Simulation summary

N on O's site in HfSiO4 [I41/amd] (charge +3, spin 1, about C1 symmetry, nucleus: O with 1 Si at 1.63 Å and 2 Hf at 2.10 to 2.34 Å, 2.69 Å from the atom with the most spin) was studied in DD-PBE0 on HSE06 geometries (remark: this charge is never the stable one; a lower, rearranged state exists), where its ¹⁷O A_iso equals -4.73 MHz, its axial component of the ¹⁷O hyperfine tensor, (A∥ − A_iso)/2 equals -2.33 MHz, its ¹⁷O NQCC equals -3.03 MHz and its spin density integrated over the atom's Voronoi cell equals 0.025 electrons.
Within r2SCAN+rVV10, a free-standing Hf₀.₅Zr₀.₅O₂ slab (parent phase: monoclinic P21/c, orientation: (111), cation layers: 5) (layered Hf/Zr ordering, 6 adsorbed H₂O per face, 49 Å² surface cell) (remark: not checked against measurements) is found to have a surface stress along the 7.29 Å cell edge (tensile positive) of -0.14 N/m, a surface stress ⊥ 7.29 Å cell edge (+ tensile, − compressive) of -1.46 N/m and a magnitude of the shear component of the surface stress along the 7.29 Å axis of 1.05 N/m.
a free-standing (101) film of 6 cation layers cut from polar orthorhombic (Pca21) HfO2 (polar axis c, bare) was studied in LDA on r2SCAN+rVV10 geometries (remark: not checked against measurements; includes the effect of the field from its faces' net charge; it may have no barrier to the lower form; only metastable), where its slab energy in excess of the bulk crystal divided by the total area of both surfaces equals 2.194 J m⁻² and its excess energy over the monoclinic bulk crystal (space group P21/c) equals 879.2 meV per cation.
Within DFT-LDA, the perovskite modification of SrHfO₃ (P21/m phase, (001) film, biaxial strain of -2%) (remark: not checked against measurements) is found to have a computed band gap of 4.15 eV.
The reaction Al-O + HF → Al-F + H-O of one molecule with one Al-O bond in Zr₂Al₂O₇ (amorphous) (single site chosen for a low-energy product: bond length 1.76 Å, Al under attack bound to 4 O, departing O bound to 3 Al with angles of 116° and 141° to that bond) was studied in r2SCAN+rVV10 (remark: this method missed its lab check on reaction energies; a learned potential made the glass; other bonds change too; the search is unsure in glasses with a metal; the molecule splits at another bond first; the attacked bond doesn't fully break), where its Δ_rE relative to the infinitely separated molecule and glass, negative if exoergic equals -1.34 eV.
Within harmonic transition-state theory on optB88-vdW//rev-vdW-DF2, CoCl₂* + Al* → AlCl* + CoCl* on the Al/Co-terminated CoAl(110) surface (remark: the same calculation in rev-vdW-DF2 missed its lab check on barriers; the saddle is only one stage's, and another may be higher; a lower minimum lies just before the saddle; DFT didn't follow the whole path) is found to have a log₁₀(k_1/s⁻¹), forward step, per site with θ = 1 for each adsorbed reactant, T = 200 °C of 12.5, a log₁₀(k_1/s⁻¹), forward step, per site with θ = 1 for each adsorbed reactant, T = 300 °C of 12.6 and a log₁₀(k_1/s⁻¹), forward step, per site with θ = 1 for each adsorbed reactant, T = 400 °C of 12.6.
the gas-phase dissociation SiMe2Br → SiMeBr + CH3 was studied in r2SCAN-D4//ωB97X-D3(BJ) (remark: not checked against measurements), where its bond dissociation energy D_0 equals 2.50 eV.
Pca2₁ ZrO₂ with 3.12% Sr on cation sites, compensated by vacancies on 1.56% of O sites ((001)-oriented film at -1% biaxial strain, single Zr₃₁SrO₆₃ special quasirandom structure) was studied in DFT (r2SCAN) (remark: not checked against measurements), where its lattice parameter a equals 5.244 angstrom, its b-axis lattice constant equals 5.027 angstrom and its lattice parameter c equals 5.153 angstrom.
tetragonal (P42/nmc) Hf0.5Zr0.5O2 with Ce on 6.25% of the cation sites (clamped to the polar phase's (001) plane at 0% biaxial strain, in its own lowest orientation, one quasi-random Hf15Zr15Ce2O64 cell) was studied in HSE06 on r2SCAN+rVV10 geometries (remark: not checked against measurements), where its computed band gap (counting any defect levels) equals 4.24 eV.
Within binary-encounter-Bethe (BEB) theory on Hartree-Fock orbitals with an ωB97M-V threshold, gaseous SiHMe(OEt)2 (name: diethoxy(methyl)silane (DEMS)) (remark: not checked against measurements) is found to have a total electron-impact ionization cross section at 12 eV of 0.221 Å², a total electron-impact ionization cross section at 15 eV of 1.38 Å², a total electron-impact ionization cross section at 20 eV of 5.34 Å², a total electron-impact ionization cross section at 30 eV of 11.8 Å², a total electron-impact ionization cross section at 50 eV of 17.5 Å² and a total electron-impact ionization cross section at 70 eV of 19.0 Å².
Within r2SCAN+rVV10, the tetragonal P42/nmc phase of Hf₀.₂₅Zr₀.₇₅O₂ with 4.69% of the O sublattice left vacant without charge compensation (no applied stress, one SQS realization with cell contents Zr₂₄Hf₈O₆₁) (remark: this method missed its lab check) is found to have a mean static k value at fixed strain of 53.2, an ε_min^S (static, smallest principal value) of 18.6, an intermediate principal low-frequency dielectric constant at constant strain, ionic plus electronic of 69.3 and a largest principal static relative permittivity ε^S of 71.8.
Fe_ad on free-standing ML 2H-MoS₂ was studied in r2SCAN+rVV10 (remark: such values missed their lab check), where its (2+/+) defect level above the top of the valence band equals -0.79 eV, its (2+/+) defect level below the bottom of the conduction band equals 2.55 eV, its CTL (+2/+1) w.r.t. vacuum equals -6.95 eV, its (+/0) defect level above the top of the valence band equals 0.94 eV, its (+/0) defect level below the bottom of the conduction band equals 0.83 eV and its CTL (+1/0) w.r.t. vacuum equals -5.22 eV.
Within r2SCAN+rVV10, an N atom (bonded to 2 C and Si) of intact adsorbed SiH(NMe2)3 on amorphous InGaZnO₄ surface at a coverage of 6.9 OH per nm² (adsorbate coverage of 0.86 per nm²) (remark: one small patch, and a learned potential made the glass; the surface is metastable, as it has a lower form; at best metastable, as a reacted form is lower) is found to have a bonded N–C distance of 1.44 angstrom, a bonded N–Si distance of 1.78 angstrom and a vertical position with respect to the top non-H surface atom prior to adsorption of 1.9 angstrom.
Within r2SCAN+rVV10//rev-vdW-DF2, Ni(cyclo[C(CHCH3)CHCHCHCH]) adsorbed on Ni-terminated δ-Ni2Si(100) (axes b < a < c) (remark: the same calculation in rev-vdW-DF2 missed its lab check) is found to have a formation energy relative to Ni(s), CH₄(g) and H₂(g) of 5.89 eV.
Within r2SCAN+rVV10, a freestanding ZrO₂ membrane with (010) faces and 6 cation layers, derived from the polar oIII polymorph (Pca2_1) (polar c axis, 2 O replaced with F (2 F per O) on each face of a 27 Å² surface cell) (remark: the same calculation in HSE06 missed its lab check; it may have no barrier to the lower form; only metastable; the k-mesh can miss a band edge) is found to have an ionisation potential from the bulk valence band maximum at the higher-vacuum-level face of 9.74 eV and an ionization energy from the bulk VBM at the surface with the lower vacuum level of 7.93 eV.
Within ωB97M-V//ωB97X-D3(BJ), the gas-phase ion-pair formation e⁻ + MnI3 → MnI2⁺ + I⁻ + e⁻ (remark: not checked against measurements; spin-contaminated) is found to have a thermochemical threshold at 0 K of 7.29 eV.
the Σ13 (510)[001] symmetric tilt grain boundary in rock-salt MgO was studied in DFT (PBEsol) (remark: from thin grains and few k-points, so it can be tenths of an eV off), where its highest occupied eigenvalue relative to the bulk VBM equals 0.01 eV and its lowest unoccupied level relative to the bulk conduction band minimum equals -1.09 eV.
A Ga atom (bonded to 4 O at 1.83 to 1.85 Å) in amorphous Ga-Zn-O with Ga:Zn = 2:1 (quenched sample no. 1, free of defects) was studied in HSE06 on r2SCAN geometries (remark: such values missed their lab check; a learned potential made the glass), where its gallium-71 quadrupolar coupling C_Q equals -11.2 MHz.
Within ωB97X-D3(BJ), the transition state of the gas-phase reaction HfCpCl3 + SiCl(OSiH3)3 → HfCl4 + Si(OSiH3)3(cyclo[CHCHCHCHCH]) (singlet path; second reactant: a molecular model of a chloride; surface modeled: silica) is found to have an imaginary frequency magnitude of 134 cm-1, a r(Cl–Si) for the extra bond linking the two reactants of 2.70 angstrom, a MBO of the extra Cl–Si bond between the two reactants of 0.32 and a sum of Hirshfeld charges on the atoms of the first reactant of 0.19 e.
tetragonal WSi2 [I4/mmm] was studied in TASK (remark: not checked against measurements), where its areal ballistic conductance for transport normal to the (001) plane equals 0.125 ×10¹⁵ S/m², its areal ballistic conductance for transport normal to the (100) plane equals 0.124 ×10¹⁵ S/m², its areal ballistic conductance for transport normal to the (110) plane equals 0.127 ×10¹⁵ S/m², its areal ballistic conductance for transport normal to the (101) plane equals 0.138 ×10¹⁵ S/m², its areal ballistic conductance for transport normal to the (111) plane equals 0.133 ×10¹⁵ S/m² and its ⟨G/A⟩ in the ballistic limit, averaged over all plane normals equals 0.138 ×10¹⁵ S/m².
Within RPBE on rescaled r2SCAN geometries, an isolated 1.75 nm thick (0001) slab of molybdenum monophosphide [P6̄m2, #187] (11 atomic layers, Mo-terminated on both sides, ordered O adlayer of 5.5 atoms/nm² on the top surface) is found to have a N(E_F) per atom of the conductor of 0.485 states/(eV atom).
Within B3LYP-D4/C-PCM, the second transition state in the aqueous cleavage of the Si-Si bond of SiH(NH2)2-SiH3 (a cluster model of silicon-rich nitride) by OH⁻ (3 further explicit waters, etchant at 1 mol/L, associative path; at this point: Si-Si breaks) is found to have a distance between the central Si and the leaving Si of 3.112 angstrom and an imaginary frequency magnitude of 120 cm-1.
The removal of one surface atom as GeCl4(g) on Si0.5Ge0.5(100), with OH on each dimer's Si and H on its Ge, on alternate sides of the row, after replacing 3.3 OH per nm² by Cl (1.23 nm² cell) was studied in rev-vdW-DF2//r2SCAN+rVV10 (remark: not checked against measurements; an upper bound; one random arrangement of the alloy), where its energy required for removal at the least strongly held site found, any ligands being taken from the surface equals 7.63 eV.
Within r2SCAN ΔSCF, a Zn atom (neighbours O at 1.97, 1.99 and 2.05 Å; H at 1.63 Å; nearest metal Zn at 2.85 Å; 1.63 Å from the defect) at an O vacancy holding two H (charge 0; as two H on metals; the missing O was bonded to 1 In, 1 Ga and 2 Zn; nearest metals Zn at 2.0 Å, Zn at 2.0 Å, Ga at 2.5 Å, In at 2.8 Å and Zn at 3.1 Å) in amorphous In-Ga-Zn oxide (In:Ga:Zn = 2:1:2) (remark: not checked against measurements; a learned potential made the glass; includes a lasting rearrangement of the glass) is found to have a ΔE_B(Zn 2p) with respect to the pristine-film Zn average of 0.67 eV.
an isolated system of one neutral neon atom and one neutral antimony atom (lowest-energy state found, μ > 0 for Sb(δ+) polarity) was studied in scalar-relativistic r2SCAN, where its dipole moment at R = 0.5 Å equals 1.56 D, its dipole moment at R = 0.6 Å equals 1.93 D, its dipole moment at R = 0.7 Å equals -0.18 D, its dipole moment at R = 0.8 Å equals -3.42 D, its dipole moment at R = 0.9 Å equals -4.45 D and its dipole moment at R = 1 Å equals -3.97 D.
α-PbO2-type TiO2 with 1 Be for Ti and 1 O vacancy in 8 formula units (lowest arrangement found, stress-free, space group P1) was studied in r2SCAN+rVV10 (remark: not checked against measurements; the α-PbO2-type cell is partly reconstructed; the α-PbO2-type cell's phonons weren't tested), where its smallest of the lattice parameters a, b and c equals 4.568 angstrom, its second-longest lattice constant equals 4.948 angstrom, its length of the longest cell axis equals 5.477 angstrom, its V/Z equals 30.89 Å3 and its largest atomic shift from an ideal position equals 1.34 angstrom.
Within DFT (PBEsol), Mo3Pd2N [P4132] (r2SCAN structure) is found to have an areal ballistic conductance for transport normal to the (001) plane of 0.154 ×10¹⁵ S/m², an areal ballistic conductance for transport normal to the (110) plane of 0.142 ×10¹⁵ S/m² and an areal ballistic conductance for transport normal to the (111) plane of 0.147 ×10¹⁵ S/m².
Interstitial C in alpha-As2Te3 [C2/m] was studied in G0W0 from r2SCAN + r2SCAN+rVV10 relaxation energies (remark: a charge may not be stable; a lower state may be missing; spin-orbit coupling matters here, and is left out; not converged with the cell's size; not checked against measurements), where its (2+/+) defect level above the top of the valence band equals 0.33 eV.
gaseous Si2F6 (name: hexafluorodisilane) was studied in ωB97M-V//ωB97X-D3(BJ) (remark: not checked against measurements), where its E(neutral) − E(anion) at the anion's equilibrium geometry equals 2.27 eV.
Within rev-vdW-DF2, the decomposition of surface-bound CH₂C(CH)CH₂ to surface-bound CH₂C(C)CH₂ and hydrogen adatom on Mo(111) is found to have a C–H distance in the transition state, breaking bond of 1.35 angstrom, a magnitude of the imaginary vibrational wavenumber at the saddle point, slab kept rigid of 206 cm-1, a net Bader charge of the adsorbate at the transition state of -1.55 e and an E_ZPE(TS) − E_ZPE(IS) of -0.16 eV.
the gas-phase ion-pair formation e⁻ + MoOCl(OtBu) → MoCl(OtBu)⁺ + O⁻ + e⁻ was studied in r2SCAN-D4//ωB97X-D3(BJ) (remark: not checked against measurements), where its thermochemical threshold at 0 K equals 12.36 eV.
Within RPBE//r2SCAN+rVV10, the reaction In(HCOO)3* → In vacancy + In(HCOO)3(g) at a top In atom (originally bonded to 6 F) on InF₃(011̄2) (simulation cell with a 1.17 nm² cross-section parallel to the surface) (remark: not checked against measurements; a state may be metastable) is found to have a desorption energy (E_des) of the etch product of 1.79 eV.